[r2SCAN] C substituting Si at the Σ3 (111)[1-10] symmetric tilt GB in Fm3̄m fluorite NiSi2, replacing Si at the most open boundary site, coverage of one solute atom per 0.88 nm² (remark: not checked against measurements): segregation energy from a substitutional site in bulk NiSi2 (negative if bound) = -0.05 eV